{"formula": "gaseous Co(MeCp)⁺", "case": "quartet, cation of: (methylcyclopentadienyl)cobalt", "xc": "ωB97X-D3(BJ)", "shortest center-to-ligand Co-C distance [Å]": 2.116, "maximum centre-to-ligand Co–C distance [Å]": 2.209}
{"formula": "gaseous CoEt(CO)3⁺", "case": "doublet, cation of: tricarbonyl(ethyl)cobalt", "xc": "ωB97X-D3(BJ)", "shortest center-to-ligand Co-C distance [Å]": 1.861, "maximum centre-to-ligand Co–C distance [Å]": 1.989, "smallest C–Co–C bond angle [°]": 90, "widest C–Co–C angle [°]": 161}
{"formula": "gaseous CoCp(N2)⁺", "case": "quartet, cation of: (cyclopentadienyl)(dinitrogen)cobalt", "xc": "ωB97X-D3(BJ)", "shortest center-to-ligand Co-C distance [Å]": 2.113, "maximum centre-to-ligand Co–C distance [Å]": 2.235, "central atom–ligand distance d(Co–N) [Å]": 2.038, "Cp(centroid)–Co–N [°]": 143}
{"formula": "gaseous Co(EtCp)2", "case": "name: bis(ethylcyclopentadienyl)cobalt", "xc": "ωB97X-D3(BJ)", "shortest center-to-ligand Co-C distance [Å]": 2.082, "maximum centre-to-ligand Co–C distance [Å]": 2.140, "EtCp-Co-EtCp angle [degrees]": 179}
{"formula": "gaseous Co(allyl)(CO)3⁺", "case": "doublet, cation of: (allyl)tricarbonylcobalt", "xc": "ωB97X-D3(BJ)", "shortest center-to-ligand Co-C distance [Å]": 1.879, "maximum centre-to-ligand Co–C distance [Å]": 2.087, "smallest C–Co–C bond angle [°]": 96, "widest C–Co–C angle [°]": 102, "smallest C-Co-allyl angle [degrees]": 103, "largest C-Co-allyl angle [degrees]": 126}
{"formula": "gaseous Co(MeCp)(CO)⁻", "case": "doublet, anion of: carbonyl(methylcyclopentadienyl)cobalt", "xc": "ωB97X-D3(BJ)", "shortest center-to-ligand Co-C distance [Å]": 1.687, "maximum centre-to-ligand Co–C distance [Å]": 2.388, "C-Co-MeCp angle [degrees]": 170}
{"formula": "gaseous CoEt(CO)4", "xc": "PBE0-D3(BJ)", "minimum Co-C distance from the central atom to a ligand [Å]": 1.775, "longest Co–C coordination distance at the Co center [Å]": 2.073, "partial charge on the central Co from IAO population analysis [e]": 0.68, "q_Bader(Co), central atom [e]": 0.61}
{"formula": "gaseous Co(CO)2(NO)(OH2)⁺", "case": "doublet, cation of: aquadicarbonyl(nitrosyl)cobalt", "xc": "ωB97X-D3(BJ)", "shortest center-to-ligand Co-C distance [Å]": 1.943, "maximum centre-to-ligand Co–C distance [Å]": 1.975, "Co–N interatomic distance [Å]": 1.819, "central atom–ligand distance d(Co–O) [Å]": 2.065, "carbon–cobalt–carbon angle [°]": 100, "min ∠C-Co-N [°]": 101}
{"formula": "gaseous Co(EtCp)H⁻", "case": "triplet, anion of: (ethylcyclopentadienyl)hydridocobalt", "xc": "ωB97X-D3(BJ)", "shortest center-to-ligand Co-C distance [Å]": 2.240, "maximum centre-to-ligand Co–C distance [Å]": 2.259, "central atom–ligand distance d(Co–H) [Å]": 1.641, "EtCp-Co-H angle [degrees]": 178}
{"formula": "gaseous CoCp(CO)2", "xc": "PBE0-D3(BJ)", "minimum Co-C distance from the central atom to a ligand [Å]": 1.723, "longest Co–C coordination distance at the Co center [Å]": 2.095, "partial charge on the central Co from IAO population analysis [e]": 0.65, "q_Bader(Co), central atom [e]": 0.60}
{"formula": "gaseous CoCp(CO)⁻", "case": "doublet, anion of: carbonyl(cyclopentadienyl)cobalt", "xc": "ωB97X-D3(BJ)", "shortest center-to-ligand Co-C distance [Å]": 1.687, "maximum centre-to-ligand Co–C distance [Å]": 2.393, "angle between the Co–C bond and the Co–Cp centroid vector [°]": 172}
{"formula": "gaseous Co(MeCp)", "case": "name: (methylcyclopentadienyl)cobalt", "xc": "ωB97X-D3(BJ)", "shortest center-to-ligand Co-C distance [Å]": 2.116, "maximum centre-to-ligand Co–C distance [Å]": 2.122}
{"formula": "gaseous Co(MeCp)(C4H6)", "case": "C4H6: butadiene", "xc": "PBE0-D3(BJ)", "minimum Co-C distance from the central atom to a ligand [Å]": 1.958, "longest Co–C coordination distance at the Co center [Å]": 2.085, "partial charge on the central Co from IAO population analysis [e]": 0.87, "q_Bader(Co), central atom [e]": 0.68}
{"formula": "gaseous Co(C2Me2)(CO)(NO)⁺", "case": "doublet, cation of: (2-butyne)(carbonyl)(nitrosyl)cobalt", "xc": "ωB97X-D3(BJ)", "shortest center-to-ligand Co-C distance [Å]": 1.977, "maximum centre-to-ligand Co–C distance [Å]": 2.122, "Co–N interatomic distance [Å]": 1.819, "C-Co-C2Me2 angle [degrees]": 129, "C–Co–N valence angle [°]": 102, "C2Me2-Co-N angle [degrees]": 128}
{"formula": "gaseous Co(CO)2(NO)(OH2)⁻", "case": "doublet, in loosely held pieces, anion of: aquadicarbonyl(nitrosyl)cobalt", "xc": "ωB97X-D3(BJ)", "d_min(Co–C) [Å]": 1.758, "Co–N interatomic distance [Å]": 1.708}
{"formula": "gaseous Co(allyl)", "case": "name: (allyl)cobalt", "xc": "ωB97X-D3(BJ)", "shortest center-to-ligand Co-C distance [Å]": 1.959, "maximum centre-to-ligand Co–C distance [Å]": 2.094}